CO adsorbed on the fluorinated m-HfO2(-111) surface with a surface F density of 18.3 nm⁻², coverage 0.76 per nm², intact by RPA@PBEsol//r²SCAN+rVV10 (remark: not checked against measurements; the surface is metastable, as it has a lower form) => adsorption energy (negative if bound) -0.25 eV
hexagonal La2O3 (space group P-3m1, #164), Ru hopping between interstitial positions, path: the lowest for long-range travel within one plane, charge +1 by GGA-PBEsol (remark: not checked against measurements) => migration barrier E_m 2.21 eV, migration volume (positive if pressure raises the barrier) 15.8 Å^3
hydrogen-covered silicon (001)-2×1 surface with a single subsurface phosphorus atom immediately under the reacting site, reaction GeH4(g) + H* → GeH3* + H2(g) (exchange with a surface group; the molecule's Ge atom gives one of its own H atoms to the leaving group, and takes the surface's) at a surface Si atom, 2.36 nm² cell by r²SCAN+rVV10 (remark: the saddle covers only part of the step) => TS distance between the Ge and Si atoms that become bonded 4.13 angstrom, TS distance between the Ge and H atoms that become bonded 3.01 angstrom, d(H–H) at the TS (bond formed) 1.27 angstrom, TS bond length of the shorter of the two Ge–H bonds that are cleaved 1.56 angstrom, transition-state interatomic distance of the Ge–H bond broken in the reaction, larger of two values 1.70 angstrom, R(Si-H) in the transition-state geometry, bond broken 1.49 angstrom
amorphous Si40C44H60 (SiC:H, [H] = 42 at.%), one H2O molecule by transition-state theory on PBE0-D3(BJ) on r²SCAN+rVV10 geometries (remark: not checked against measurements; the glass is a bond-switching model; uncertain by an order of magnitude or more; a real film may be far more permeable; in some cells a lower path may be missing, or what the saddle joins is unconfirmed, or the barrier is only a lower bound for its path) => log10 permeability in mol/(m s Pa) at 200 °C (dilute-gas limit, median of 5 cells) -26.8, log10 permeability in mol/(m s Pa) at 400 °C (dilute-gas limit, median of 5 cells) -23.5
amorphous InGaZnO4 (cooled at 3 K/ps), O atom (neighbours Ga at 1.87 Å (which has 4 O), Zn at 2.09 Å (4 O), In at 2.15 Å (5 O), In at 2.27 Å (6 O); 2.25 Å from the defect) at an O vacancy (charge +2; the missing O was bonded to 2 In, 1 Ga and 1 Zn; nearest metals In at 2.0 Å, Zn at 2.1 Å, Ga at 2.3 Å, In at 2.8 Å and In at 2.8 Å) by HSE06 on r²SCAN geometries (remark: such values missed their lab check; a learned potential made the glass; includes a lasting rearrangement of the glass) => C_Q (e²qQ/h) of ¹⁷O 3.27 MHz, EFG asymmetry parameter η 0.65
gas-phase reaction SiMeCl3 + H2O → SiMeCl2(OH) + HCl by transition-state theory on ωB97M-V//PBE0-D3(BJ) (remark: not checked against measurements; the barrier from the reactants' complex may be much higher) => log10(k′/s⁻¹), with k′ the pseudo-first-order rate constant at 100 Pa co-reactant and 200 °C -6.0, log10(k′/s⁻¹), with k′ the pseudo-first-order rate constant at 100 Pa co-reactant and 300 °C -4.5, log10(k′/s⁻¹), with k′ the pseudo-first-order rate constant at 100 Pa co-reactant and 400 °C -3.4
amorphous Ga2O3 (a-Ga2O3), O atom (bonded to 3 Ga; 3.39 Å from the defect) at interstitial H (charge +1; as a hydroxyl; nearest metals Ga at 2.4 Å, Ga at 2.5 Å, Ga at 2.6 Å, Ga at 2.7 Å and Ga at 3.2 Å) by r²SCAN (remark: not checked against measurements; a learned potential made the glass; without the cell's charged background, about 0.2 eV higher per unit of positive charge; with the core hole its sign may differ) => O 1s binding energy shift without final-state effects, relative to the O average in the defect-free film 0.61 eV, O 1s binding energy shift in the initial-state approximation, relative to the same atom without the defect 0.04 eV
alpha-cristobalite SiO2(101) with mixed OSiMe3/OH termination (2.4 and 2.4 groups/nm², respectively), band of the symmetric Si-C stretch of CH3 bonded to Si (mixed with the motion of the slab's own bonds; 4 modes per cell), 1.6 nm² cell by r²SCAN+rVV10 (remark: such values missed their lab check in r2SCAN+rVV10; one of several forms of this termination; less sure, as it couples to atoms that were held) => mean harmonic wavenumber weighted by IR intensity 603 cm⁻¹, harmonic freq. (deuterated, H → D) 547 cm⁻¹
gaseous ZrI, name: zirconium monoiodide by ωB97M-V without VV10//ωB97X-D3(BJ) (remark: a ground state's spin is unsure) => electric dipole moment 4.43 D
Si, Ce_Si by DD-RSH-CAM (remark: not converged with the cell's size; a charge may not be stable; not checked against measurements) => ZPL for capture of a valence-band hole (initial charge state 0) 0.58 eV
NiSi2, (112) slab, fluorite structure, unreconstructed, terrace ending in a whole Si-Ni-Si layer, vicinal to (111), second lowest-energy edge termination in PBEsol at midway chemical potentials, whose least coordinated atom is Si with 5 neighbours, with 1 more Si atom per period than the crystal and its terraces would have by RPBE on rescaled PBEsol geometries (remark: not checked against measurements) => work function φ 4.60 eV
β-Si3N4 (0001) surface with NH2 and NH densities of 6.0 and 6.0 nm⁻², respectively, reaction N-AlMe2* + NH3 → N-AlMe(NH2)* + CH4 (co-reactant's ligand exchange; following N-H* + AlMe3 → N-AlMe2* + CH4; the grafted Al is bonded to one N and two NH2 of the surface), 1.50 nm² cell by r²SCAN+rVV10 => product-state bond length of the newly formed Al–N bond 1.86 angstrom
In2PdSr (space group Cmcm, #63), r2SCAN structure, axes a < c < b by HSE => a-axis ρ₀λ figure of merit in the constant-mean-free-path approximation 20.2 ×10⁻¹⁶ Ω m², (ρ₀λ)_b, constant mean free path 21.9 ×10⁻¹⁶ Ω m², ρ₀λ product along c (constant mean free path approximation) 14.9 ×10⁻¹⁶ Ω m², constant-mean-free-path ρλ (harmonic mean over the three principal axes) 18.5 ×10⁻¹⁶ Ω m²
reaction Rh(CH3C(O)CHC(CH2)O)(CO)2* → Rh(CO)2* + CH3C(O)CHC(CH2)O* on Si-terminated MnP-type RhSi(011) (axes b < a < c) by rev-vdW-DF2 (remark: this method missed its lab check; only an estimate, as no saddle converged) => reaction barrier measured from the adsorbed reactant 0.07 eV
gaseous GaFCl, name: chlorofluorogallium by ωB97M-V//ωB97X-D3(BJ) => energy of the relaxed cation relative to the cation at the neutral geometry -1.22 eV, ΔE for anion relaxation from the neutral equilibrium structure -0.58 eV
formation of Ir(CO)4 and H2O from IrH(CO)4 and OH via gas-phase abstraction by ωB97X-D3(BJ) => first product's Hirshfeld charge on iridium -0.04 e, length of the new oxygen–hydrogen bond in the second reaction product 0.96 angstrom, BO_Mayer(O–H) of the new bond in product 2 1.00, Hirshfeld partial charge q(O) in the second product -0.33 e
CoSi (space group P2_13, #198), unsupported 0.66-nm-thick nanosheet with (100) faces, made, 12 atomic layers, both faces Co/Si-terminated and cut 1.32 Å above the next Co/Si layer by RPBE on rescaled r²SCAN geometries (remark: this method missed its lab check on elements' work functions) => Φ 4.57 eV
amorphous In-Ga-Zn oxide (In:Ga:Zn = 1:4:1), O atom (bonded to 1 In and 2 Ga; 3.46 Å from the defect) at interstitial H (charge -1; as H on metal; nearest metals Zn at 1.6 Å, Ga at 1.8 Å, Ga at 2.7 Å, Ga at 3.4 Å and Ga at 3.4 Å) by LAK on r²SCAN geometries (remark: such values missed their lab check; a learned potential made the glass; usually not the lowest form at this charge) => C_Q (e²qQ/h) of ¹⁷O 3.27 MHz
regular Hf-O bond near the interface of orthorhombic Hf0.5Zr0.5O2(100) on amorphous SiO2, 0.2 Å into the orthorhombic Hf0.5Zr0.5O2 from interface 1, total charge 0, reaction: Hf-O + H2 → Hf-H + H-O by HSE06 + transition-state theory with a kT/h prefactor (remark: one path at one site in one model; not checked against measurements) => decadic logarithm of the forward rate constant in 1/s, corrected for zero-point energy, at 125 °C -17.4, decadic logarithm of the forward rate constant in 1/s, corrected for zero-point energy, at 400 °C -4.8, log10(k_rev/s⁻¹) with zero-point energy correction at 125 °C -9.9, log10(k_rev/s⁻¹) with zero-point energy correction at 400 °C -0.3
amorphous InGaZnO_x (In/Ga/Zn molar ratio 4/1/1), In atom (bonded to 6 O at 2.07 to 2.38 Å), defect-free, quenched sample 3 by r²SCAN with semicore states (remark: such values missed their lab check, which had only other elements; a learned potential made the glass) => QCC C_Q for In-115 219 MHz
dissociative attachment process e + BCl2I → Cl⁻ + BClI in the gas phase by ωB97M-V//ωB97X-D3(BJ) (remark: not checked against measurements) => thermochemical threshold at 0 K 1.52 eV
F-terminated m-ZrO2(-111) (18.0 F nm⁻²), reaction Zr* + 4 F* + 2 HI(g) → Zr vacancy + ZrF2I2(g) + 2 HF(g) at a top Zr atom (originally bonded to already come out onto the surface, 6.4 Å from its site, and has 6 F), in a rebuilt form of the surface, 1.33 nm² cell by RPBE//r²SCAN+rVV10 (remark: r2SCAN+rVV10 missed its lab check on which materials etch; the surface has many rebuilt forms, and lower ones may exist; the surface is metastable, as it has a lower form) => overall reaction energy, normalised to the number of atoms removed 1.62 eV
single tungsten vacancy in a freestanding 2H-WS2 monolayer at a biaxial tensile strain of 2% by r²SCAN+rVV10 (remark: such values missed their lab check) => ε(1+/0) − E_v -0.42 eV, E_c − ε(1+/0) 1.89 eV, (+1/0) charge transition level relative to the vacuum level -6.23 eV, ε(0/1-) − E_v 0.85 eV, E_c − ε(0/1-) 0.62 eV, (0/-1) charge transition level relative to the vacuum level -4.97 eV
H-terminated Si(001)-(2×1) apart from the reaction site, with one subsurface Ga atom directly below the reaction site, reaction Si2H6(g) → SiH3* + SiH3* (dissociative adsorption) at the two atoms of one dimer (bare Si and bare Si), 2.36 nm² cell by r²SCAN+rVV10 => ZPE shift of the forward reaction barrier, from the adsorbed state -0.06 eV, zero-point correction to E_TS, with the separated reactants as the zero of energy -0.04 eV, ΔE_ZPE of adsorption, prior to reaction 0.02 eV, ZPE(product) − ZPE(separated reactants) 0.03 eV